Simulation summary

- electron-impact fragmentation of PbI4 gas into a rearranged PbI3⁺ cation and the atomic anion I⁻: B2GP-PLYP-D3(BJ)//ωB97X-D3(BJ) (remark: not checked against measurements) thermochemical threshold energy at 0 K 6.39 eV
- gas-phase ion-pair formation e⁻ + SnMe2(SiH3) → SnMe(SiH3)⁺ (rearranged) + CH3⁻ + e⁻: PBE0-D3(BJ)//ωB97X-D3(BJ) (remark: not checked against measurements) thermochemical threshold energy at 0 K 8.98 eV
- the gas-phase dissociative electron attachment e⁻ + Nb(NEt2) → Nb + NEt2⁻: CCSD(T)//ωB97X-D3(BJ) (remark: not checked against measurements) thermochemical threshold energy at 0 K 2.82 eV
- the gas-phase dissociative ionization e⁻ + OsO4 → OsO3 + O⁺ + 2 e⁻: B2GP-PLYP-D3(BJ)//ωB97X-D3(BJ) (remark: not checked against measurements) thermochemical threshold energy at 0 K 18.46 eV
- dissociative electron attachment to gas-phase CF2ClI yielding F⁻ and CFClI: PBE0-D3(BJ)//ωB97X-D3(BJ) (remark: not checked against measurements) thermochemical threshold energy at 0 K 1.43 eV
- gas-phase EI fragmentation SbO2Br + e⁻ → [SbOBr]⁺ + O + 2e⁻: CCSD(T)//ωB97X-D3(BJ) (remark: not checked against measurements) thermochemical threshold energy at 0 K 12.26 eV
- the gas-phase ion-pair formation e⁻ + AuMe(CO) → Au(CO)⁺ + CH3⁻ + e⁻: r²SCAN-D4//ωB97X-D3(BJ) (remark: not checked against measurements) thermochemical threshold energy at 0 K 11.33 eV
- dissociative ionization of gaseous TeOF2 into TeF2 + O⁺ + 2 e⁻ by electron impact: B2GP-PLYP-D3(BJ)//ωB97X-D3(BJ) (remark: not checked against measurements) thermochemical threshold energy at 0 K 17.99 eV
- the gas-phase dissociative ionization e⁻ + SeH(NEtMe) → Se(NEtMe)⁺ + H + 2 e⁻: CCSD(T)//ωB97X-D3(BJ) (remark: not checked against measurements) thermochemical threshold energy at 0 K 10.23 eV
- gas-phase dissociative ionization e⁻ + VO(OMe)2 → VO(OMe)⁺ + OCH3 + 2 e⁻: B2GP-PLYP-D3(BJ)//ωB97X-D3(BJ) (remark: not checked against measurements) thermochemical threshold energy at 0 K 11.88 eV
- dissociative ionization channel e⁻ + CH2(SiH3)2 → CH2SiH3⁺ + SiH3 + 2e⁻ (gas phase, rearranged cation), parent molecule: 1,3-disilapropane: CCSD(T)//ωB97X-D3(BJ) (remark: not checked against measurements) thermochemical threshold energy at 0 K 10.70 eV
- gas-phase dissociative electron attachment e⁻ + tBuNHNH2 → CH3C(CH2)(CH3)NHNH2 + H⁻, parent molecule: tert-butylhydrazine: B2GP-PLYP-D3(BJ)//ωB97X-D3(BJ) (remark: not checked against measurements) thermochemical threshold energy at 0 K 3.72 eV
- the gas-phase dissociative electron attachment e⁻ + Ni(OH) → Ni⁻ + OH: ωB97M-V//ωB97X-D3(BJ) (remark: not checked against measurements; the double hybrid and the other functionals disagree) thermochemical threshold energy at 0 K 2.38 eV
- the gas-phase dissociative electron attachment e⁻ + GaEtCl → GaCl⁻ + C2H5: PBE0-D3(BJ)//ωB97X-D3(BJ) (remark: not checked against measurements) thermochemical threshold energy at 0 K 0.45 eV
- gas-phase dissociative ionization e⁻ + As(OEt)3 → As(OEt)2 + OEt⁺ (rearranged) + 2 e⁻: r²SCAN-D4//ωB97X-D3(BJ) (remark: not checked against measurements) thermochemical threshold energy at 0 K 9.52 eV
- the gas-phase dissociative electron attachment e⁻ + AlCl(OH) → AlCl + OH⁻: PBE0-D3(BJ)//ωB97X-D3(BJ) (remark: not checked against measurements) thermochemical threshold energy at 0 K 1.82 eV
- the gas-phase ion-pair formation e⁻ + InFI2 → InFI⁺ + I⁻ + e⁻: ωB97M-V//ωB97X-D3(BJ) (remark: not checked against measurements) thermochemical threshold energy at 0 K 7.60 eV
- gas-phase dissociative ionization e⁻ + Al(dmae) → Al + dmae⁺ (rearranged) + 2 e⁻, dmae: 2-dimethylaminoethoxo: B2GP-PLYP-D3(BJ)//ωB97X-D3(BJ) (remark: not checked against measurements) thermochemical threshold energy at 0 K 10.10 eV
- Si(CF3)Cl2⁻ + Cl dissociation channel of electron attachment to an isolated Si(CF3)Cl3 molecule: r²SCAN-D4//ωB97X-D3(BJ) (remark: not checked against measurements) thermochemical threshold energy at 0 K 1.80 eV
- gas-phase dissociative ionization e⁻ + Hf(NMe2)3(OH) → Hf(NMe2)3 + OH⁺ + 2 e⁻: ωB97M-V//ωB97X-D3(BJ) (remark: not checked against measurements) thermochemical threshold energy at 0 K 18.82 eV
- gas-phase dissociative electron attachment e⁻ + ZnCpEt → ZnCp + C2H5⁻: PBE0-D3(BJ)//ωB97X-D3(BJ) (remark: not checked against measurements) thermochemical threshold energy at 0 K 3.08 eV
- gas-phase dissociative ionization e⁻ + GeCl2(NEtMe) → GeCl(NEtMe) + Cl⁺ + 2 e⁻: r²SCAN-D4//ωB97X-D3(BJ) (remark: not checked against measurements) thermochemical threshold energy at 0 K 15.24 eV
- dissociative (e,2e) ionization of gas-phase In(SiH3) to SiH3⁺ and neutral In: PBE0-D3(BJ)//ωB97X-D3(BJ) (remark: not checked against measurements) thermochemical threshold energy at 0 K 10.25 eV
- gas-phase dissociative ionization e⁻ + AsH2(NEt2) → AsH2⁺ + NEt2 + 2 e⁻: ωB97M-V//ωB97X-D3(BJ) (remark: not checked against measurements) thermochemical threshold energy at 0 K 11.49 eV